Simulation summary

## Ag in P4132
r2SCAN+rVV10 results
elastic shear modulus: 20 GPa
Young's modulus of elasticity: 57 GPa
experiment: Ag (Fm-3m): shear modulus 28 GPa (approximate); Ag (fcc, Fm-3m): Young's modulus 76 GPa (293 K)

## NaCa3ZnAsSe3 in P4/nmm
r2SCAN+rVV10 results
compression modulus: 50 GPa

## Eu₂Hf₇N₁₁ in #12
r²SCAN results
V/N: 13 Å³/atom

## Cr3Ge2O7Cl3 in R3m
r2SCAN+U+rVV10 results
maximum on-site magnetic moment: 2.35 μB
magnetisation μ_0M: 0.00 T
energetic preference for ferromagnetism over the lowest-lying alternative ordering: -25 meV per magnetic atom

## Sc₃WRu₄ in #229
r²SCAN results
magnetic moment per atom: 0.0 μ_B/atom

## ScIn₂(BO₃)₃ in #15
r²SCAN results
enthalpy of formation: -2.6 eV/atom

## B₅O₆Cl₃ in #167, beryllium at the boron position (BeB)
r2SCAN+rVV10, against HSE06's band edges results
remark: relaxed again to a c axis 17% shorter than its try's
E_A − E_V: 2.72 eV
deepest defect transition level, from the nearer of the VBM and CBM: 2.72 eV

## La₂PbBi in #166
r2SCAN+rVV10 results
compression modulus: 50 GPa

## Ti₆C₅ in #12
r²SCAN results
enthalpy of formation: -1.0 eV/atom

## Y2Si2Sb in R-3m
r²SCAN results
ρ: 5.10 g/cm³
E_coh: 4.89 eV/atom
density of states at the Fermi level: 0.286 per eV per atom

## GaSb3O6 in P-1, Sn on Sb's site
r2SCAN, against HSE06's band edges results
donor ionisation energy (E_C − E_D): 2.45 eV
E_A − E_V: 1.43 eV
deepest defect transition level, from the nearer of the VBM and CBM: 1.43 eV

## CdB₂O₄(100) slab in #82
r²SCAN results
E_vac − E_VBM: 7.3 eV

## Ta₇Se₂S in #12
r2SCAN+rVV10 results
magnetic moment per atom: 0.0 μ_B/atom

## KSiF₅ in #8
HSE results
computed smallest valence-to-conduction band separation at the same k-point: 7.93 eV

## Hf₄ZrC₄N in #12
r²SCAN results
enthalpy of formation: -1.3 eV/atom

## YScSb in P4/nmm
r2SCAN+rVV10 results
average energy of a set of vacancies: 1.92 eV

## MgSeO₄ in #63
r²SCAN results
elastic shear modulus: 47 GPa
Young's modulus of elasticity: 115 GPa

## MoO3 in Pna21, (100) surface, on: anion
r2SCAN+U results
adsorption energy of atomic hydrogen on a surface anion: -1.19 eV

## O3-NaTiO₂(101̄4) slab in #166
DFT-LDA results
vacuum work function: 2.1 eV

## Li₂MgSnSe₄ in #19
r2SCAN+rVV10 results
elastic shear modulus: 11 GPa
Young's modulus of elasticity: 30 GPa

## Na7Cu2Ag2TlAs4 in P1, neutral Ag vacancy, Ag-rich
r2SCAN+rVV10 results
formation energy E_f: 0.9 eV

## CdBeSe₂ in #122
HSE results
magnetic moment per atom: 0.0 μ_B/atom

## Pa₂U₂Hf₅P₁₀(010) slab in #2
r²SCAN results
vacuum work function: 4.1 eV

## AgReTe₄(100) slab in #14
r2SCAN+rVV10 results
surface energy σ: 0.7 J m⁻²